compound & symmetry & case & method & remark & result \\
\hline
GaHf₃N(130) slab & Cmcm & - & r²SCAN & on (130), next to Ga and Hf & EFS(H₂ dissociation, adjacent fragments, r²SCAN) -1.90 eV \\
GaSe₂ & P-1 & - & r²SCAN & - & shear modulus 10 GPa; Young's modulus 26 GPa \\
Cl₂Li₄O & I4/mmm & - & r²SCAN & - & calculated energy band gap 5.9 eV \\
ZnBeGe2N4 & Pc & - & HSE & - & calculated energy band gap 4.0 eV \\
PbTi7O16 & P1 & (10-1) surface & r²SCAN & - & surface energy per unit area 1.0 J m⁻² \\
W5Se2 & I4/mmm & (001) surface & r²SCAN+rVV10 & - & work function Φ 4.6 eV \\
La₁₀MgO₃₀Ti₇ & P3 & - & r²SCAN & - & V/N 12 Å^3/atom \\
Ba16Zr12Ti3GeO48 & Fm-3m & start: r²SCAN & GW (G0W0@r²SCAN) & - & calculated energy band gap 4.7 eV \\